Calculated properties

At the r2SCAN level, an In atom (neighbours O at 2.08, 2.15, 2.16, 2.18 and 2.19 Å; nearest metal Zn at 3.16 Å; 5.02 Å from the defect) at an O vacancy (charge +1; the missing O was bonded to 2 In, 1 Ga and 1 Zn; nearest metals In at 2.1 Å, Zn at 2.3 Å, In at 2.6 Å, In at 3.2 Å and Ga at 3.2 Å) in a-InGaZnO (In:Ga:Zn = 5:1:3) (remark: not checked against measurements; a learned potential made the glass; it may ionize in a larger cell; this method's Ga and In couplings were 30 to 70% too small in two measured radicals; the isotropic part lacks core polarization; this form is never the stable one in HSE06) shows an isotropic ¹¹⁵In hyperfine coupling of 163 MHz, a principal ¹¹⁵In hyperfine value (smallest in size) of 162 MHz, a principal ¹¹⁵In hyperfine value (middle in size) of 163 MHz and a principal ¹¹⁵In hyperfine value (largest in size) of 164 MHz.

At the r2SCAN level, an In atom (neighbours O at 2.10, 2.11, 2.17 and 2.41 Å; nearest metal Zn at 2.98 Å; 2.06 Å from the defect) with the most spin in its sphere at an O vacancy (charge +1; the missing O was bonded to 2 In and 1 Ga; nearest metals In at 2.1 Å, In at 2.2 Å, Ga at 3.0 Å, In at 3.2 Å and Ga at 3.5 Å) in InGaZnO$_4$ in the amorphous state (remark: not checked against measurements; a learned potential made the glass; it may ionize in a larger cell; this method's Ga and In couplings were 30 to 70% too small in two measured radicals; the isotropic part lacks core polarization; this form is never the stable one in HSE06) shows an isotropic ¹¹⁵In hyperfine coupling of 4569 MHz, a principal ¹¹⁵In hyperfine value (smallest in size) of 4495 MHz, a principal ¹¹⁵In hyperfine value (middle in size) of 4496 MHz and a principal ¹¹⁵In hyperfine value (largest in size) of 4716 MHz.